| Compound | Space group | System | Method | Remark | Result | experiment |
|---|---|---|---|---|---|---|
| AlNb2V3 | R-3m | neutral vacancy on the Nb sublattice (v_Nb), 24-atom host supercell | DFT-HSE06 | - | density of states within about 0.4 eV of the Fermi energy 0.750 states/eV per atom | - |
| O2Pb | C2/m | - | DFT (LDA) | doubtful: it includes the strain energy of another functional's geometry | ΔE_f -1.0 eV atom⁻¹ | O2Pb (P42/mnm): formation enthalpy = -66.1 kcal/mol (298 K) |
| AlCu2 | - | thin film exposing the (10-10) face, film thickness ~11 Å, {211}-oriented with respect to the parent cubic axes, Pt in place of the outermost Al | DFT-r2SCAN | - | vacuum work function 4.9 eV | - |
| Rh2Y2Zn | Immm | (100)-oriented surface, 10.2 Å slab | DFT-HSE06 | doubtful: it includes the strain energy of another functional's geometry | surface formation energy 1.4 J/m^2 | - |
| La2GaN3 | C2/c | - | DFT-HSE06 | - | mean atomic volume 15 Å3/atom | - |
| Ca10Hg5In | Cm | middle dopant pair | DFT-HSE06 | - | density of states within about 0.4 eV of the Fermi energy 0.700 states/eV per atom | - |
| Br4CaTl2 | C2/m | (100)-oriented surface, 12.2 Å slab | DFT-HSE06 | - | computed direct gap E_g,dir 4.460 eV | - |
| Ca4MgTe5 | R-3m | (11-20)-oriented surface, 8.8 Å slab | TASK | - | E_vac − E_VBM 4.6 eV | - |
| CSi3Sn2 | Cm | - | PET-OMAD-S (machine-learned potential) | - | ΔE_f 0.3 eV atom⁻¹ | - |
| MgO3V | Cmcm | Mo dopant on a vanadium site (Mo_V), 1 out of 6 | DFT-r2SCAN | - | lattice parameter a 5.265 Å; b-axis lattice constant 10.16 Å; c-axis lattice parameter 5.241 Å; mean separation between the doped site and its nearest neighbour (NN) 1.721 Å; lattice volume change on a per-atom basis 1.173 % | - |
| MnPt3O6 | Cmmm | - | r2SCAN+rVV10 | not the ground state | maximum local spin moment 4.385 Bohr magnetons | - |
| CuO7Rb4Si2 | P-1 | neutral vacancy on the Rb sublattice (VRb) (11-fold site), 28-atom simulation cell, with respect to the elemental phases | WC | doubtful: it includes the strain energy of another functional's geometry | E_form 3.5 eV | - |
| LaPtPdAl2 | P4/nmm | (100) surface, 8.7 Å film | DFT-r2SCAN | - | vacuum work function 3.9 eV | - |
| AgCrP2S6 | P2/c | - | DFT-HSE06 | not the ground state | directionally averaged hole effective mass (harmonic mean) 1.660 mₑ; maximum local spin moment 2.977 Bohr magnetons | - |
| Bi2Ni3Se2 | I2_13 | neutral Ni on the Se site (NiSe), 28-atom simulation cell, with respect to the elemental phases | DFT-r2SCAN | - | E_form 2.6 eV | - |
| AlFe2W | P4/mmm | (110)-oriented surface, 8.1 Å slab | DFT-r2SCAN | - | density of states within about 0.2 eV of the Fermi energy 0.519 states/eV per atom | - |
| Cu2Mg | P6_3/mmc | neutral vacancy on the Mg sublattice (VMg), 36-atom host supercell | r2SCAN+rVV10 | - | density of states within about 0.4 eV of the Fermi energy 0.369 states/eV per atom | - |
| CsCl-type CoSi | Pm-3m | Pd substituting for Co, 1 in 16 | WC | doubtful | M_tot per cell 6.813 Bohr magnetons | - |
| C6Cr23 | Fm-3m | Rh dopant on a Cr site (RhCr) (3-fold site), 1 out of 23 | DFT-HSE06 | - | density of states within about 0.4 eV of the Fermi energy 0.495 states/eV per atom | - |
| BaTaRuAs2 | I-4m2 | Al substituting for As, 1 in 10 | DFT-PBEsol | - | density of states within about 0.4 eV of the Fermi energy 0.481 states/eV per atom | - |
| La4OZn2 | I4/mmm | (001)-oriented surface, 14.6 Å slab | MACE-MPA-0 (machine-learned potential) | - | surface formation energy 0.6 J/m^2 | - |
| Mg6Pd5Sn | C2/m | - | DFT-PBEsol | - | density of states within about 0.4 eV of the Fermi energy 0.351 states/eV per atom | - |
| Br4I2K2Te | C2/m | - | DFT-PBEsol | - | directionally averaged hole effective mass (harmonic mean) 1.025 mₑ; G_VRH 3.30 GPa; VRH Young's modulus 8.99 GPa; Poisson's ratio (Voigt–Reuss–Hill average) 0.363; longitudinal acoustic velocity (polycrystalline average) 1.964 km s⁻¹ | - |
| AuCo2CuN | P4/mmm | - | DFT-r2SCAN | - | lattice parameter a 3.760 Å; c-axis lattice parameter 4.056 Å; density ρ 11.36 g/cm3; mean nearest-neighbor separation 2.065 Å; average nearest-neighbor distance around Co (CN = 2) 1.880 Å | - |